Sr4Ag3Sn in Pmm2, +3% biaxial strain in the (001) plane / AM05 / mean density of states in a window of roughly ±0.2 eV centred on E_F 0.694 states/eV per atom
NiGeO3 in Cmcm / vdW-DF-cx / mean density of states in a window of roughly ±0.2 eV centred on E_F 0.119 states/eV per atom / spin polarization ratio near the Fermi energy -99.99 % / largest single-site spin moment (m_max) 1.551 μ_B
orthorhombic TiNbRu3Al3 in Pmm2 / HSE06 / mean density of states in a window of roughly ±0.2 eV centred on E_F 0.444 states/eV per atom
monoclinic Cu3AsS3Se in Cm, biaxial ε_∥ = -1.5%, (010) plane / LDA / mean density of states in a window of roughly ±0.2 eV centred on E_F 0.150 states/eV per atom
orthorhombic Au6CdPb in Pmm2 / MS-PBEl / mean density of states in a window of roughly ±0.2 eV centred on E_F 0.360 states/eV per atom
hexagonal LuTe (lutetium monotelluride) in P-6m2 / optB88-vdW / mean density of states in a window of roughly ±0.2 eV centred on E_F 1.050 states/eV per atom / mean magnitude of the group velocity on the Fermi surface 3.587 10⁵ m/s
PbSi7C2 in Cm / PBEsol / mean density of states in a window of roughly ±0.2 eV centred on E_F 0.077 states/eV per atom
orthorhombic VHf2TaSi4 in Pmmm, P = 3 GPa / revTPSS / mean density of states in a window of roughly ±0.2 eV centred on E_F 0.485 states/eV per atom
hexagonal Ti3IrCu2Al3 in P-62m, P = 12 GPa / PBEsol / mean density of states in a window of roughly ±0.2 eV centred on E_F 0.777 states/eV per atom
RuSn8 in P-62m / HSE06 / mean density of states in a window of roughly ±0.2 eV centred on E_F 0.463 states/eV per atom
orthorhombic Co3Mo3Pt2 in Pmm2 / r2SCAN / mean density of states in a window of roughly ±0.2 eV centred on E_F 0.747 states/eV per atom / spin polarization ratio near the Fermi energy -14.64 % / largest single-site spin moment (m_max) 1.568 μ_B
rhombohedral CuN2 in R-3m, using the CuO2 cell parameters / rev-vdW-DF2 / mean density of states in a window of roughly ±0.2 eV centred on E_F 0.511 states/eV per atom / mean magnitude of the group velocity on the Fermi surface 3.628 10⁵ m/s
orthorhombic V2CoGa in Immm / MS-PBEl / mean density of states in a window of roughly ±0.2 eV centred on E_F 0.921 states/eV per atom / mean magnitude of the group velocity on the Fermi surface 2.563 10⁵ m/s
hexagonal Zr6CrSb2 in P-62m, uniaxial strain ε = -0.5% along [1-100] / HSE06 / mean density of states in a window of roughly ±0.2 eV centred on E_F 0.465 states/eV per atom / elastic strain energy 0.175 meV/atom / uniaxial stress (+ tensile, − compressive) -0.540 GPa
trigonal Ru3MoN2 in P3m1, using the Ta3MoN2 cell parameters / r2SCAN+rVV10 (remark: doubtful: a control may not isolate what it is meant to, or may not be quite as described) / mean density of states in a window of roughly ±0.2 eV centred on E_F 0.663 states/eV per atom
Ta4VMn5 in P4/mmm, +2% biaxial strain in the (001) plane / optB88-vdW / mean density of states in a window of roughly ±0.2 eV centred on E_F 0.334 states/eV per atom